compound	symmetry	system	method	remark	result
InGaZnO4	P2/m	interstitial F, Ga and Zn ordered in rows, charge +2, spin 3/2, about Cs symmetry	HSE06	-	total spin-up minus spin-down population of the F atoms 0.04 electrons; total spin-up minus spin-down population of the Ga atoms -0.05 electrons; total spin-up minus spin-down population of the In atoms -0.01 electrons; total spin-up minus spin-down population of the O atoms 2.99 electrons; total spin-up minus spin-down population of the Zn atoms 0.03 electrons
α-quartz silica	-	P-F pair (P_Si–Fᵢ), charge +1, spin 1/2, about C1 symmetry	HSE06	HSE06, which gave the structure, may spread the hole too far	total spin-up minus spin-down population of the F atoms 0.01 electrons; total spin-up minus spin-down population of the O atoms 1.00 electrons; total spin-up minus spin-down population of the P atoms 0.00 electrons; total spin-up minus spin-down population of the Si atoms -0.01 electrons